First-principles data

With DFT-r2SCAN, we obtain for HgInAlTe4 (I-4) an electron band mass of 0.14 m_e.
Calculations on Be2GeSiAs4 (I-4) with BEEF-vdW yield an electron band mass of 0.31 m_e.
Calculations on LiScSeTe (P3m1) with MVS yield an electron band mass of 1.11 m_e.
With DFT-PBEsol, we obtain for BaSrMoWO8 (I-4m2) an electron band mass of 1.21 m_e.
With DFT-PBEsol, we obtain for Rb2ZrCl2Br4 (C2/m) (remark: doubtful) an electron band mass of 1.80 m_e.
Calculations on Na2CdI4 (Cmmm) with DFT-r2SCAN (remark: doubtful) yield an electron band mass of 0.58 m_e.
With DFT-PBEsol, we obtain for Fr2Tl3InCl6 (Amm2) an electron band mass of 0.52 m_e.
Calculations on BeZn2SeTe2 (P63mc) with DFT-r2SCAN yield an electron band mass of 0.16 m_e.
Calculations on InGa3SbAs3 (Amm2) with DFT-r2SCAN (remark: doubtful: the gap is so narrow that the bands may be inverted) yield an electron band mass of 0.03 m_e.
With EV93, we obtain for strontium thioaluminate (SrAl2S4) (I422) an electron band mass of 0.53 m_e.
With vdW-DF-cx, we obtain for YAgSe2 (C2) an electron band mass of 0.55 m_e.
Calculations on AuScTe2 (I-42d) with DFT-r2SCAN yield an electron band mass of 0.65 m_e.